Computed values

Hf1 S3 Se3 Ti1 Zr1 [Cm] by HSE06+D3 => density 5.179 g/cm³, mean distance to the nearest neighbour 2.517 Å, lattice constant a 18.80 Å, lattice constant b 3.624 Å, lattice constant c 6.122 Å, β of the conventional cell 90.13 °
Ga1 Pt2 Sc2 [Immm] by DFT-PBEsol => formation energy -1.1 eV/atom